3C-silicon carbide, Li_i^{×} defect, calculated in a cell of 32 atoms | PBEsol+D3 (remark: doubtful: the moment doesn't fit the electron count, so bands are partly filled on this k-mesh) | net spin magnetic moment per cell 0.674 Bohr magnetons | maximum local spin moment 0.009 Bohr magnetons
GeAsSe, Ga substituting for Ge (site 2 of 2) in a sheet, 1 in 8 | DFT-PBE | calculated largest spacing between adjacent energy levels near the Fermi level 1.665 eV | calculated gap between the highest occupied and lowest unoccupied levels 0.000 eV